First-principles data

crystal	space group	method	unsigned on-site spin magnetic moment (Ce, w/ SOC) [μ_B]
monoclinic Na3CeSb2Te6	C2/m	r²SCAN+rVV10	1.01